r2SCAN+rVV10 predicts that a surface O atom (bonded to H and 2 Al, and to In of the adsorbate; donating an H bond to O; level with the adsorbate-free surface's top heavy atom) beside intact adsorbed In(NMe2)3 on hydroxyl-terminated α-Al2O3(0001) at a bridging OH coverage of 15.3 nm⁻² (at a coverage of 0.73/nm²) has an internuclear distance of the oxygen-hydrogen bond of 0.99 angstrom, a min. O-Al bond distance of 1.90 angstrom, a d_max(O–Al) of 2.02 angstrom, a surface–adsorbate O–In bond length of 2.20 angstrom and a H···A contact length of the donated hydrogen bond (A = O) of 1.78 angstrom.
r2SCAN+rVV10 predicts that a surface O atom (bonded to H and 2 Ga; level with the adsorbate-free surface's top heavy atom) beside the adsorbed product of the step H2O → OH* + H* (H2O dissociates at a bond to H) on bare (010) face of beta-Ga2O3 (at a coverage of 0.73/nm²) (remark: the surface is metastable, as it has a lower form; the product may have lower forms) has an internuclear distance of the oxygen-hydrogen bond of 0.96 angstrom, a min. O-Ga bond distance of 1.89 angstrom and a d_max(O–Ga) of 2.04 angstrom.